First-principles data

We ran DD-PBE0+SOC on CaBO₃ (P1, no. 1) and found that its theoretical energy band gap is 7.83 eV.